Sc$_{2}$InN$_{3}$ (space group Immm, no. 71), (010) plane strained biaxially by -1.6% | r²SCAN (remark: without LO-TO splitting) | highest optical phonon frequency at Γ: 595 cm^-1
W$_{3}$SSe$_{5}$ (space group P3m1, no. 156) | r²SCAN+rVV10 (remark: without LO-TO splitting) | highest optical phonon frequency at Γ: 364 cm^-1
digallium pentatelluride (space group I4/m, no. 87), uniaxial strain ∥ [001]: +1.2% | r²SCAN (remark: without LO-TO splitting) | highest optical phonon frequency at Γ: 231 cm^-1
Mo$_{3}$Ir (space group Pm$\bar{3}$n, no. 223) | GGA-PBEsol (remark: without LO-TO splitting) | highest optical phonon frequency at Γ: 286 cm^-1
LiSnBr$_{3}$ (space group P2$_{1}$/m, no. 11) | r²SCAN (remark: without LO-TO splitting) | highest optical phonon frequency at Γ: 329 cm^-1
hexagonal InFeO$_{3}$, pressure: 3 GPa | r²SCAN (remark: not the ground state; without LO-TO splitting) | highest optical phonon frequency at Γ: 658 cm^-1
BaAg2SnS2Se2 (space group C2), +1% biaxial strain in the (001) plane | GGA-PBEsol (remark: without LO-TO splitting) | highest optical phonon frequency at Γ: 332 cm^-1
ScAuSe$_{2}$ (space group P$\bar{3}$m1, no. 164) | GGA-PBEsol (remark: without LO-TO splitting) | highest optical phonon frequency at Γ: 234 cm^-1
ordered Zn$_{0.5}$Cd$_{0.5}$SnP$_{1.5}$As$_{0.5}$ (space group P1, no. 1), (001) plane strained biaxially by +1% | MACE-MPA-0 (machine-learned potential) (remark: without LO-TO splitting) | highest optical phonon frequency at Γ: 313 cm^-1
CuCdInS3 (space group Cm) | PET-OMAD-S (machine-learned potential) (remark: without LO-TO splitting) | highest optical phonon frequency at Γ: 326 cm^-1
ordered Sn$_{0.1}$Si$_{0.9}$ (space group Imm2, no. 44) | PET-OMAD-S (machine-learned potential) (remark: without LO-TO splitting) | highest optical phonon frequency at Γ: 492 cm^-1
NiGaSn (space group F-43m) | DFT-LDA (remark: without LO-TO splitting) | highest optical phonon frequency at Γ: 209 cm^-1